Computed values

formula & symmetry & system & functional & remark & result & lab value \\
\hline
CoP2O7 & C2 & - & HSE06 & doubtful: the run may have ended in a false, metastable or unconverged electronic or spin state & computed maximum gap around the Fermi energy 0.574 eV; computed ε(lowest unoccupied) − ε(highest occupied) 0.000 eV & - \\
R-diniobium pentoxide & C2/m & Se(O) center (next to 3 Nb), 1 out of 30 & r2SCAN-L & - & computed maximum gap around the Fermi energy 1.958 eV; computed ε(lowest unoccupied) − ε(highest occupied) 1.958 eV & undoped Nb2O5 (phase not stated): band gap = 3.4 eV (approximate) \\
AuGaSe2 & P42/m & P(Se) center, 1 out of 16 & HISS & - & computed maximum gap around the Fermi energy 2.072 eV; computed ε(lowest unoccupied) − ε(highest occupied) 2.072 eV; net spin magnetisation per cell 1 Bohr magnetons; largest local magnetic moment (spin contribution) 0.411 Bohr magnetons & - \\
In4Al3P4As3 & Cm & Ge(P) center (site 3 of 4), 1 out of 12 & HSE06 & - & computed maximum gap around the Fermi energy 1.337 eV; computed ε(lowest unoccupied) − ε(highest occupied) 0.000 eV & - \\
Ag3PSe4 & Pmn21 & - & DD-PBE0 & - & computed maximum gap around the Fermi energy 1.221 eV; computed ε(lowest unoccupied) − ε(highest occupied) 1.221 eV & - \\
BaAgSb & P-6m2 & Bi(Sb) center (site 2 of 2), 1 out of 12 & SCAN0 & doubtful & computed maximum gap around the Fermi energy 1.227 eV; computed ε(lowest unoccupied) − ε(highest occupied) 1.227 eV & - \\
silver metaborate & I-42d & S(O) center, 1 out of 16 & optB88-vdW & - & computed maximum gap around the Fermi energy 0.863 eV; computed ε(lowest unoccupied) − ε(highest occupied) 0.863 eV & - \\
Sr4IrO6 & R-3c & Ni(Ir) center, 1 out of 4 & PBEsol & - & computed maximum gap around the Fermi energy 2.143 eV; computed ε(lowest unoccupied) − ε(highest occupied) 0.000 eV & - \\
InGa4P4As & R3m & neutral P(Ga) center (site 4 of 4), 30-atom host supercell & HSE06 & - & computed maximum gap around the Fermi energy 0.580 eV; computed ε(lowest unoccupied) − ε(highest occupied) 0.580 eV & - \\
Pb5STe4 & C2/m & neutral Cu interstitial, 30-atom cell & LDA & - & computed maximum gap around the Fermi energy 0.522 eV; computed ε(lowest unoccupied) − ε(highest occupied) 0.000 eV & - \\
Mg2LaTaN4 & Pmn21 & P(N) center (site 1 of 3), 1 out of 16 & DD-r2SCANH & - & computed maximum gap around the Fermi energy 3.798 eV; computed ε(lowest unoccupied) − ε(highest occupied) 3.798 eV & - \\
BiInF6 & R-3 & neutral Bi(In) center, 32-atom host supercell & DD-PBE0 & - & computed maximum gap around the Fermi energy 7.199 eV; computed ε(lowest unoccupied) − ε(highest occupied) 7.199 eV & - \\
Pb7S3Se4 & C2/m & neutral S-on-Se antisite (site 2 of 2), 42-atom cell & HSE06 & - & computed maximum gap around the Fermi energy 0.814 eV; computed ε(lowest unoccupied) − ε(highest occupied) 0.814 eV & - \\
HfS3 & P21/m & Co substituting for Hf, 1 in 8 & HSE06 & doubtful & computed maximum gap around the Fermi energy 0.750 eV & undoped HfS3 (ZrSe3 type, P21/m): optical gap = 2.8 eV (optical absorption) \\
KNaPH & P3m1 & - & HSE06 & - & computed maximum gap around the Fermi energy 1.851 eV; computed ε(lowest unoccupied) − ε(highest occupied) 1.851 eV & - \\
GaAl4P2As3 & Imm2 & neutral P vacancy (next to 4 Al), 30-atom cell & HSE06 & doubtful: the moment doesn't fit the electron count, so bands are partly filled on this k-mesh & computed maximum gap around the Fermi energy 0.972 eV; computed ε(lowest unoccupied) − ε(highest occupied) 0.000 eV; net spin magnetisation per cell 0.516 Bohr magnetons; largest local magnetic moment (spin contribution) 0.025 Bohr magnetons & - \\